HSE gives rhombohedral BaSnS3 (R-3c, no. 167) (remark: without LO-TO splitting) a highest zone-center phonon of 352 cm-1.

GFN1-xTB (tight binding) gives trigonal B4N2PAs (P3m1, no. 156) (remark: without LO-TO splitting) a highest zone-center phonon of 965 cm-1.

GGA-PBEsol gives tetragonal MoTa2NbC4 (P4/mmm, no. 123) (remark: without LO-TO splitting) a highest zone-center phonon of 686 cm-1.

MACE-MPA-0 (machine-learned potential) predicts that MoPAs (Cmc21) (-2.25% biaxial strain in the (001) plane, other dimensions held) (remark: without LO-TO splitting) has a highest zone-center phonon of 403 cm-1.